compound  space group  case  theory  remark  result
rhombohedral Eu1 F6 Si1  R-3m  -  r²SCAN  the magnetic order is undecided  highest magnetic moment on any atom 6.86 μ_B; magnetic polarization J 0.87 T; energy of the lowest non-ferromagnetic order relative to the ferromagnetic state 0.0 meV per magnetic atom
ZrO2: monoclinic ZrO2 with 1 H added, in charge state +1, structure 5cbbff  -  -  Ours   (PBEsol)  -  net change in energy since the start -0.69 eV
trigonal Cl6 Ir1 K3  P-31c  -  r²SCAN  -  volume 31.4 Å3/atom
cancrinite-type SiO₂ at 3 bar and 355 K  -  Xe alone  Ours   (rVV10)  -  heat of adsorption (−ΔH_ads) 38.7 kJ/mol; intracrystalline diffusion barrier 0.101 RT; log10(KH [mmol g⁻¹ bar⁻¹]) 1.88
Ca2AgSi2  Cmcm  -  r²SCAN  -  volume 22.9 Å3/atom
thenardite-type Ag₂SO₄  -  nitrogen substitutional on oxygen (N_O)  the study of a defect (r2SCAN, against HSE06's band edges)  -  ΔEf of the defect at midgap under optimal growth conditions for its formation 3.24 eV
Rh(substrate)/Ni₁/Co₃/Ag₁ strained by +0.5%  -  -  spin-polarised PBEsol  -  Φ 4.68 eV
hexagonal Ba3 Ga1 Ir2  P6₃/mmc  -  r²SCAN  -  ΔEf -0.42 eV per atom
orthorhombic Li4 S4 Ti1  I222  -  r2SCAN+rVV10  -  volume 19.5 Å3/atom
monoclinic Ba2 Cl6 Zn1  P2₁  ion: Mn2+  r2SCAN+U, scaled to measurement  -  Mn²⁺ emission energy (r2SCAN+U) 1.87 eV
SrPtGe  Pnma  -  PBE  -  density 8.92 g/cc; decomposition energy ΔEd (compound minus competing phases) 106 meV per atom; E_coh 4.42 eV per atom; D(EF) 0.52 per eV per atom
cubic Hf2 Pd1 Re1  Fm-3m  -  r2SCAN+rVV10  -  calculated E_gap 0.00 eV